Computed values

Compound	System	Method	Remark	Result
Ta,N-codoped polar orthorhombic Hf0.5Zr0.5O2 (Pca2₁) with Ta on 6.25% of cation sites and N on 3.12% of anion sites	stress-free, one quasi-random Hf15Zr15Ta2O62N2 cell	DFT-PBEsol	not checked against measurements	isotropic aggregate bulk modulus, (K_V + K_R)/2 217 GPa; G_VRH 109 GPa
amorphous In-Zn oxide (In:Zn = 2:1)	O atom (bonded to 3 In at 2.09 to 2.14 Å), defect-free, quenched sample 1	LAK on r²SCAN geometries	such values missed their lab check; a learned potential made the glass	nuclear quadrupole coupling constant C_Q of ¹⁷O 3.74 MHz
wet-etch reaction in which aqueous OH⁻ breaks the Si-Si bond of silicon modeled as a Si(OH)F2-SiH3 cluster	3 further explicit waters, etchant at 1 mol/L, associative path	B3LYP-D4/C-PCM	this method missed its lab check	G(top) − G(bottom) at 25 °C for the two points that set the ωB97M-V barrier 57.4 kJ mol⁻¹
H–Si(100)(2×1) with one Si–H bond per dimer atom	surface Si atom (bonded to H and 2 Si, and to O of the adsorbate; 0.1 Å above the adsorbate-free surface's top heavy atom; one of 2 alike) beside reacted H2O2 (split into O (on Si) and H2O (with no bond to the surface)), coverage 0.85 per nm²	r²SCAN+rVV10	other products may be lower	d(Si–H) 1.49 Å; Si–Si bond length 2.35 Å; interatomic distance of the Si-O bond (substrate to adsorbate) 1.67 Å
gallium zinc oxide (amorphous, 1 Ga per 1 Zn)	O atom (bonded to 3 Zn; 3.20 Å from the defect) at an O vacancy (charge 0; the missing O was bonded to 1 Ga and 3 Zn; nearest metals Zn at 1.5 Å, Ga at 1.7 Å, Zn at 1.8 Å, Zn at 2.5 Å and Ga at 3.3 Å)	LAK on r²SCAN geometries	such values missed their lab check; a learned potential made the glass	nuclear quadrupole coupling constant C_Q of ¹⁷O 4.15 MHz
clean Ir(111)	Cl atom (in BCl2; bonded to B) of the adsorbed product of the step BCl3 → BCl2* + Cl*, coverage 0.98 per nm²	PBEsol ΔSCF on r²SCAN+rVV10 geometries	its lab check passed, but had no case like this; the product may have lower forms	Cl 2p3/2 core-level binding energy relative to E_F (calibrated against one experimental peak) 198.39 eV
surface reaction cyclo[C(CHCH)CHCHCHCH](ads) → cyclo[C(CHC)CHCHCHCH](ads) + H(ads) on Ru(10-11)	-	harmonic transition-state theory on RPBE//rev-vdW-DF2	-	200 °C forward rate constant, log10(k/s⁻¹) 9.5; 300 °C forward rate constant, log10(k/s⁻¹) 10.2; 400 °C forward rate constant, log10(k/s⁻¹) 10.7; log10(k_rev/s⁻¹) at 300 °C, per site at unit coverages 6.0
Magnéli phase V4O7	-	rev-vdW-DF2	not checked against measurements; open d shells are described poorly without a U	enthalpy of formation at 298 K from solid V and O2 gas at 1 bar (harmonic approximation) -2.493 eV/atom